We ran r2SCAN+rVV10 on Zn2EuSb2 [P-3m1, no. 164] and found that its n(Eu 5d) per atom summed over filled states is 1.7, its n(Eu 4f) per atom summed over filled states is 6.9, its E_F-referenced center of mass of the occupied Eu 4f partial DOS is -0.38 eV, its n(Zn 3d) per atom summed over filled states is 10, its E_F-referenced center of mass of the occupied Zn 3d partial DOS is -7.99 eV and its n(Sb 5s) per atom summed over filled states is 1.6.

We ran r²SCAN on InPd6Ba2Si [R-3m, no. 166] and found that its n(In 5p) per atom summed over filled states is 2.4, its E_F-referenced center of mass of the occupied In 5p partial DOS is -2.35 eV, its n(Si 3p) per atom summed over filled states is 2.9 and its E_F-referenced center of mass of the occupied Si 3p partial DOS is -3.51 eV.

When CsN2F [C2/m, no. 12] is calculated with r2SCAN+rVV10, the n(Cs 5p) per atom summed over filled states is 6.0, the occupied Cs 5p band center relative to the valence band maximum is -5.89 eV, the n(N 2p) per atom summed over filled states is 3.0, the occupied N 2p band center relative to the valence band maximum is -6.19 eV, the n(F 2p) per atom summed over filled states is 5.9 and the occupied F 2p band center relative to the valence band maximum is -0.58 eV.

When Pt4Cu3Zn [I4/mmm] is calculated with r²SCAN, the n(Pt 5d) per atom summed over filled states is 9.2, the E_F-referenced center of mass of the occupied Pt 5d partial DOS is -2.98 eV, the n(Cu 3d) per atom summed over filled states is 9.7, the E_F-referenced center of mass of the occupied Cu 3d partial DOS is -2.35 eV, the n(Zn 3d) per atom summed over filled states is 10 and the E_F-referenced center of mass of the occupied Zn 3d partial DOS is -7.06 eV.

We ran r²SCAN on Co6Y12Sb [Im-3, no. 204] and found that its n(Y 4d) per atom summed over filled states is 2.1, its E_F-referenced center of mass of the occupied Y 4d partial DOS is -1.55 eV, its n(Co 3d) per atom summed over filled states is 7.9, its E_F-referenced center of mass of the occupied Co 3d partial DOS is -1.80 eV, its n(Sb 5s) per atom summed over filled states is 1.6 and its E_F-referenced center of mass of the occupied Sb 5s partial DOS is -9.81 eV.

We ran r²SCAN on PtCsIO6 [P312, no. 149] and found that its n(O 2p) per atom summed over filled states is 4.9 and its occupied O 2p band center relative to the valence band maximum is -3.19 eV.

When Ti4CP2N [P-3m1, no. 164] is calculated with r²SCAN, the n(Ti 3d) per atom summed over filled states is 2.8, the E_F-referenced center of mass of the occupied Ti 3d partial DOS is -2.77 eV, the n(C 2p) per atom summed over filled states is 3.4, the E_F-referenced center of mass of the occupied C 2p partial DOS is -3.24 eV, the n(P 3p) per atom summed over filled states is 3.8 and the E_F-referenced center of mass of the occupied P 3p partial DOS is -3.45 eV.

We ran r²SCAN on Y5Ga2Sn2 [Cmce] and found that its n(Y 4d) per atom summed over filled states is 1.9, its E_F-referenced center of mass of the occupied Y 4d partial DOS is -1.59 eV, its n(Ga 4s) per atom summed over filled states is 1.2, its E_F-referenced center of mass of the occupied Ga 4s partial DOS is -6.00 eV, its n(Ga 4p) per atom summed over filled states is 2.6 and its E_F-referenced center of mass of the occupied Ga 4p partial DOS is -1.41 eV.